## ScHf2 (Fd-3m)
PBE results
volumetric mass density: 9.14 g cm⁻³
energy relative to competing phases: 348 meV atom⁻¹
cohesive energy E$_c$: 5.31 eV per atom
Fermi-level density of states: 2.94 per eV per atom

## RbLi2As (Pmmn)
r2SCAN results
volumetric mass density: 2.89 g cm⁻³
energy relative to competing phases: -14 meV atom⁻¹
cohesive energy E$_c$: 2.40 eV per atom

## Ag$_2$NiCl$_4$ (Cmmm, no. 65)
r2SCAN+U results
max. atomic moment: 1.69 μB
magnetization: 0.00 T
energy of the lowest non-ferromagnetic order relative to the ferromagnetic state: -1 meV per magnetic atom

## Ag$_2$CuSbS$_3$ (Cc, no. 9)
HSE06 results
calculated band gap E$_g$: 1.5 eV

## Mn$_2$Fe$_6$O$_{11}$ (C2/m, no. 12)
r2SCAN+rVV10 results
mean atomic volume: 11 Å3/atom

## Cd$_2$(CN$_2$)F$_2$ (P2/m, no. 10)
PBEsol, fully quasi-harmonic results
average linear CTE at 300 K from full quasi-harmonic PBEsol calculations: 11.0 ppm/K

## Na$_2$CdO$_2$ (C2, no. 5)
DD-r2SCANH with spin-orbit coupling results
calculated band gap E$_g$: 3.3 eV

## TlMg$_4$AsSe$_4$ (R3m, no. 160)
r2SCAN with spin-orbit coupling results
VB-edge spin splitting Δ$_v$ from r2SCAN: 0.000 meV
Rashba spin-orbit coupling strength at the top of the valence band in r2SCAN: 0.00 eV Å
r2SCAN spin splitting at the conduction band minimum: 0.000 meV
α$_R$ (CBM, r2SCAN): 0.02 eV Å
valley splitting at the valence band maximum (r2SCAN): 0.000 meV

## LiLa$_2$Zn$_2$ (P4/mbm, no. 127)
r2SCAN results
mean atomic volume: 26 Å3/atom

## Ti$_2$AsTe$_2$ (R$\bar{3}$m, no. 166)
r2SCAN+rVV10 results
magnetic moment per atom: 0.0 Bohr magnetons per atom

## Li$_3$FeF$_5$ (I4$_1$, no. 80)
r2SCAN+U results
remark: the magnetic order is undecided
max. atomic moment: 3.45 μB
magnetization: 0.52 T

## K$_2$Li$_4$Te$_3$ (P4/nmm, no. 129)
r2SCAN results
mean atomic volume: 28 Å3/atom